Calculated properties

Task: estimate the G0W0@ωB97X-D3(BJ)//ωB97X-D3(BJ) result for gaseous RuBr(CO)4 (name: bromotetracarbonylruthenium) (remark: not checked against measurements).
Answer: ionization energy of occupied level 13, counted from the highest, degenerate levels grouped 16.6 eV, ionization energy of occupied level 14, counted from the highest, degenerate levels grouped 16.9 eV, ionization energy of occupied level 15, counted from the highest, degenerate levels grouped 17.3 eV, ionization energy of occupied level 16, counted from the highest, degenerate levels grouped 19.7 eV, ionization energy of occupied level 17, counted from the highest, degenerate levels grouped 20.0 eV and ionization energy of occupied level 18, counted from the highest, degenerate levels grouped 22.7 eV

Task: estimate the G0W0@ωB97X-D3(BJ)//ωB97X-D3(BJ) result for gaseous TeBr3 (name: tellurium tribromide) (remark: not checked against measurements).
Answer: ionization energy of occupied level 13, counted from the highest, degenerate levels grouped 19.8 eV, ionization energy of occupied level 14, counted from the highest, degenerate levels grouped 20.5 eV, ionization energy of occupied level 15, counted from the highest, degenerate levels grouped 23.9 eV and ionization energy of occupied level 16, counted from the highest, degenerate levels grouped 25.5 eV

Task: estimate the G0W0@ωB97X-D3(BJ)//ωB97X-D3(BJ) result for gaseous Ru(EtCp)Me(CO)2 (name: dicarbonyl(ethylcyclopentadienyl)(methyl)ruthenium) (remark: not checked against measurements).
Answer: ionization energy of occupied level 13, counted from the highest, degenerate levels grouped 14.9 eV, ionization energy of occupied level 14, counted from the highest, degenerate levels grouped 15.1 eV, ionization energy of occupied level 15, counted from the highest, degenerate levels grouped 15.3 eV, ionization energy of occupied level 16, counted from the highest, degenerate levels grouped 15.4 eV, ionization energy of occupied level 17, counted from the highest, degenerate levels grouped 15.6 eV and ionization energy of occupied level 18, counted from the highest, degenerate levels grouped 15.7 eV

Q: What does G0W0@ωB97X-D3(BJ)//ωB97X-D3(BJ) give for gaseous TaF3(OH) (name: trifluoro(hydroxo)tantalum) (remark: not checked against measurements)?
A: The ionization energy of occupied level 13, counted from the highest, degenerate levels grouped is 36.5 eV.

Task: estimate the G0W0@ωB97X-D3(BJ)//ωB97X-D3(BJ) result for gaseous Hhfac (name: hexafluoroacetylacetone (enol)).
Answer: ionization energy of occupied level 13, counted from the highest, degenerate levels grouped 19.0 eV and ionization energy of occupied level 14, counted from the highest, degenerate levels grouped 20.0 eV

Q: What does G0W0@ωB97X-D3(BJ)//ωB97X-D3(BJ) give for gaseous BCl2(OH2) (name: aquadichloroboron) (remark: not checked against measurements)?
A: The ionization energy of occupied level 13, counted from the highest, degenerate levels grouped is 25.6 eV and the ionization energy of occupied level 14, counted from the highest, degenerate levels grouped is 35.7 eV.

Task: estimate the G0W0@ωB97X-D3(BJ)//ωB97X-D3(BJ) result for gaseous GaEt2 (name: diethylgallium) (remark: not checked against measurements).
Answer: ionization energy of occupied level 13, counted from the highest, degenerate levels grouped 23.7 eV, ionization energy of occupied level 14, counted from the highest, degenerate levels grouped 23.8 eV and ionization energy of occupied level 15, counted from the highest, degenerate levels grouped 25.5 eV

Q: What does G0W0@ωB97X-D3(BJ)//ωB97X-D3(BJ) give for gaseous SF4Br (name: bromotetrafluorosulfur) (remark: not checked against measurements; a species has a lower, rearranged form)?
A: The ionization energy of occupied level 13, counted from the highest, degenerate levels grouped is 19.4 eV, the ionization energy of occupied level 14, counted from the highest, degenerate levels grouped is 20.3 eV, the ionization energy of occupied level 15, counted from the highest, degenerate levels grouped is 20.7 eV, the ionization energy of occupied level 16, counted from the highest, degenerate levels grouped is 24.2 eV, the ionization energy of occupied level 17, counted from the highest, degenerate levels grouped is 24.8 eV and the ionization energy of occupied level 18, counted from the highest, degenerate levels grouped is 27.1 eV.

Q: What does G0W0@ωB97X-D3(BJ)//ωB97X-D3(BJ) give for gaseous AsCl2(OtBu) (name: (tert-butoxy)dichloroarsine)?
A: The ionization energy of occupied level 13, counted from the highest, degenerate levels grouped is 15.8 eV, the ionization energy of occupied level 14, counted from the highest, degenerate levels grouped is 16.4 eV and the ionization energy of occupied level 15, counted from the highest, degenerate levels grouped is 18.0 eV.

Q: What does G0W0@ωB97X-D3(BJ)//ωB97X-D3(BJ) give for gaseous CoFCl2 (name: dichlorofluorocobalt) (remark: not checked against measurements)?
A: The ionization energy of occupied level 13, counted from the highest, degenerate levels grouped is 14.7 eV, the ionization energy of occupied level 14, counted from the highest, degenerate levels grouped is 14.9 eV, the ionization energy of occupied level 15, counted from the highest, degenerate levels grouped is 14.9 eV, the ionization energy of occupied level 16, counted from the highest, degenerate levels grouped is 15.1 eV, the ionization energy of occupied level 17, counted from the highest, degenerate levels grouped is 16.0 eV and the ionization energy of occupied level 18, counted from the highest, degenerate levels grouped is 16.7 eV.

Task: estimate the G0W0@ωB97X-D3(BJ)//ωB97X-D3(BJ) result for gaseous TiCl3(NMe2) (name: trichloro(dimethylamido)titanium) (remark: not checked against measurements).
Answer: ionization energy of occupied level 13, counted from the highest, degenerate levels grouped 16.8 eV, ionization energy of occupied level 14, counted from the highest, degenerate levels grouped 20.9 eV, ionization energy of occupied level 15, counted from the highest, degenerate levels grouped 23.9 eV, ionization energy of occupied level 16, counted from the highest, degenerate levels grouped 24.3 eV and ionization energy of occupied level 17, counted from the highest, degenerate levels grouped 28.3 eV

Q: What does G0W0@ωB97X-D3(BJ)//ωB97X-D3(BJ) give for gaseous CoCp(vtms) (name: (cyclopentadienyl)(vinyltrimethylsilane)cobalt) (remark: not checked against measurements)?
A: The ionization energy of occupied level 13, counted from the highest, degenerate levels grouped is 10.4 eV, the ionization energy of occupied level 14, counted from the highest, degenerate levels grouped is 10.5 eV, the ionization energy of occupied level 15, counted from the highest, degenerate levels grouped is 10.5 eV, the ionization energy of occupied level 16, counted from the highest, degenerate levels grouped is 10.7 eV, the ionization energy of occupied level 17, counted from the highest, degenerate levels grouped is 10.8 eV and the ionization energy of occupied level 18, counted from the highest, degenerate levels grouped is 10.9 eV.

Q: What does G0W0@ωB97X-D3(BJ)//ωB97X-D3(BJ) give for gaseous AlMe(iPr) (name: isopropyl(methyl)aluminium) (remark: not checked against measurements)?
A: The ionization energy of occupied level 13, counted from the highest, degenerate levels grouped is 22.0 eV and the ionization energy of occupied level 14, counted from the highest, degenerate levels grouped is 24.4 eV.

Q: What does G0W0@ωB97X-D3(BJ)//ωB97X-D3(BJ) give for gaseous Ti(NEt2)4 (name: tetrakis(diethylamido)titanium) (remark: not checked against measurements)?
A: The ionization energy of occupied level 13, counted from the highest, degenerate levels grouped is 14.0 eV, the ionization energy of occupied level 14, counted from the highest, degenerate levels grouped is 14.3 eV, the ionization energy of occupied level 15, counted from the highest, degenerate levels grouped is 15.0 eV, the ionization energy of occupied level 16, counted from the highest, degenerate levels grouped is 15.4 eV, the ionization energy of occupied level 17, counted from the highest, degenerate levels grouped is 15.9 eV and the ionization energy of occupied level 18, counted from the highest, degenerate levels grouped is 16.3 eV.

Q: What does G0W0@ωB97X-D3(BJ)//ωB97X-D3(BJ) give for gaseous IrCl3(OH) (name: trichloro(hydroxo)iridium) (remark: not checked against measurements)?
A: The ionization energy of occupied level 13, counted from the highest, degenerate levels grouped is 13.0 eV, the ionization energy of occupied level 14, counted from the highest, degenerate levels grouped is 13.2 eV, the ionization energy of occupied level 15, counted from the highest, degenerate levels grouped is 13.2 eV, the ionization energy of occupied level 16, counted from the highest, degenerate levels grouped is 13.4 eV, the ionization energy of occupied level 17, counted from the highest, degenerate levels grouped is 13.8 eV and the ionization energy of occupied level 18, counted from the highest, degenerate levels grouped is 14.5 eV.

Q: What does G0W0@ωB97X-D3(BJ)//ωB97X-D3(BJ) give for gaseous NiF(iPr-amd) (name: (N,N'-diisopropylacetamidinato)fluoronickel) (remark: not checked against measurements)?
A: The ionization energy of occupied level 13, counted from the highest, degenerate levels grouped is 12.2 eV, the ionization energy of occupied level 14, counted from the highest, degenerate levels grouped is 12.3 eV, the ionization energy of occupied level 15, counted from the highest, degenerate levels grouped is 12.3 eV, the ionization energy of occupied level 16, counted from the highest, degenerate levels grouped is 12.6 eV, the ionization energy of occupied level 17, counted from the highest, degenerate levels grouped is 12.7 eV and the ionization energy of occupied level 18, counted from the highest, degenerate levels grouped is 12.7 eV.